Simulation summary

crystal	symmetry	system	theory	remark	calculated energy band gap [eV]
Cd₂Na₂Rb₂TeSe₃	Pm	-	hybrid DFT (HSE06)	-	2.29
La₄PAs₃	Cmmm	-	HSE12s	-	0.00
inverse Heusler CoFe₂Ge	-	(110) surface, film 6.0 angstroms in thickness	hybrid DFT (HSE06)	-	0.00
MgTe2	Pnnm	(010) surface, 17.6 Å film	hybrid DFT (HSE06)	-	1.37
MnAu3	P63/mmc	(0001) surface, 7.0 Å film	PBEsol+DMFT	not the ground state	0.00
Sc2ZrAl5	I4/mmm	(100) surface, 4.1 Å film	DFT (PBEsol)	-	0.00
AuRh₂Zr₂	P4/mbm	(100) surface, film 7.3 angstroms in thickness	hybrid DFT (HSE06)	-	0.00
CdCo2F6	P-31m	(10-10) surface, 4.5 Å film	hybrid DFT (HSE06)	-	4.12